Compound	System	Theory	Remark	Result
HfO$_2$(-111) (monoclinic, hydroxylated, 2.3 terminal OH nm⁻² + 2.3 bridging OH nm⁻²)	surface O atom (bonded to H and Hf, and to Si of the adsorbate; accepting an H bond from O; level with the adsorbate-free surface's top heavy atom) beside intact adsorbed SiH3(NMe2), adsorption density 0.76 nm⁻²	HSE06 ΔSCF on r²SCAN+rVV10 geometries	its lab check passed, but had no case like this	O 1s binding energy (referenced to the vacuum level of the adsorbate-free surface, calibrated to one measured line) 537.63 eV; E$_B$(O 1s) − E$_B$(substrate O 1s) 2.44 eV
bare hexagonal La2O3(0001)	surface O atom (bonded to 3 La, and to Si of the adsorbate; 0.5 Å above the adsorbate-free surface's top heavy atom) beside reacted SiHMe3 (split into C3H9Si (on O) and H (on La)), coverage 0.83 per nm²	HSE06 ΔSCF on r²SCAN+rVV10 geometries	its lab check passed, but had no case like this; other products may be lower; a little less sure, as it converged slowly	O 1s binding energy (referenced to the vacuum level of the adsorbate-free surface, calibrated to one measured line) 535.11 eV
hydroxylated (0001) surface of wurtzite ZnO with 5.6 bridging OH groups per nm²	surface O atom (bonded to H and 2 Zn; 0.2 Å above the adsorbate-free surface's top heavy atom; one of 2 alike) beside intact adsorbed pyridine, adsorption density 0.92 nm⁻²	HSE06 ΔSCF on r²SCAN+rVV10 geometries	the slab has an unscreened polarization field; the slab's own field lowers the top's lines by roughly 0.2 eV against the substrate's; a bond of the surface opens	O 1s binding energy (referenced to the vacuum level of the adsorbate-free surface, calibrated to one measured line) 534.16 eV; E$_B$(O 1s) − E$_B$(substrate O 1s) 1.04 eV
adsorbate-free In$_2$O$_3$(111) in the bixbyite structure	O atom (in CHO2; bonded to C, and to In of the surface; one of 2 alike) of reacted HCOOH (split into CHO2 (on In) and H (on O)), adsorption density 0.56 nm⁻²	HSE06 ΔSCF on r²SCAN+rVV10 geometries	other products may be lower	O 1s binding energy (referenced to the vacuum level of the adsorbate-free surface, calibrated to one measured line) 537.24 eV; E$_B$(O 1s) − E$_B$(substrate O 1s) 2.34 eV
hydroxylated (-111) face of monoclinic-phase ZrO$_2$ bearing 4.5 bridging OH groups per square nanometer	surface O atom (bonded to H and Zr, and to Al of the adsorbate; 0.8 Å above the adsorbate-free surface's top heavy atom) beside intact adsorbed AlCl3, adsorption density 0.75 nm⁻²	r²SCAN ΔSCF on r²SCAN+rVV10 geometries	its lab check passed, but had no case like this; a bond of the surface opens	O 1s binding energy (referenced to the vacuum level of the adsorbate-free surface, calibrated to one measured line) 536.81 eV; E$_B$(O 1s) − E$_B$(substrate O 1s) 2.15 eV; O 1s initial-state shift vs. the substrate line 0.67 eV; ΔBE_final(O 1s) vs. substrate peak 1.48 eV
uncovered (100) face of Si$_{0.5}$Ge$_{0.5}$, reconstructed into asymmetric dimers with primitive (2×2) periodicity	O atom (bonded to H and C) of intact adsorbed acetylacetone (enol), adsorption density 0.82 nm⁻²	HSE06 ΔSCF on r²SCAN+rVV10 geometries	one random arrangement of the alloy	O 1s binding energy (referenced to the vacuum level of the adsorbate-free surface, calibrated to one measured line) 536.93 eV
bare β-Ga2O3(010)	surface O atom (bonded to H and 2 Ga; donating an H bond to Cl; 0.9 Å above the adsorbate-free surface's top heavy atom) beside reacted HCl (split into Cl (on Ga) and H (on O)), coverage 0.73 per nm²	r²SCAN ΔSCF on r²SCAN+rVV10 geometries	its lab check passed, but had no case like this; the surface is metastable, as it has a lower form; other products may be lower	O 1s binding energy (referenced to the vacuum level of the adsorbate-free surface, calibrated to one measured line) 538.06 eV; E$_B$(O 1s) − E$_B$(substrate O 1s) 1.72 eV; O 1s initial-state shift vs. the substrate line 1.03 eV; ΔBE_final(O 1s) vs. substrate peak 0.69 eV
α-Al$_2$O$_3$ with a hydroxylated (0001) facet carrying terminal OH at 5.1 nm⁻² and bridged OH at 5.1 nm⁻²	surface O atom (bonded to 3 Al; 2.5 Å below the adsorbate-free surface's top heavy atom) beside intact adsorbed HfCl4, adsorption density 0.73 nm⁻²	HSE06 ΔSCF on r²SCAN+rVV10 geometries	its lab check passed, but had no case like this; a bond of the surface opens	O 1s binding energy (referenced to the vacuum level of the adsorbate-free surface, calibrated to one measured line) 535.85 eV; E$_B$(O 1s) − E$_B$(substrate O 1s) -0.64 eV